First-principles data

At the HSE level, SiGe11 [P3m1] (remark: doubtful: the step to a band edge, which was taken from another method's bands, may not hold here) shows a calculated minimum direct band gap of 0.167 eV.